Simulation summary

1. TlCrS2 (space group R-3m): r2SCAN meta-GGA E_f -0.83 eV atom⁻¹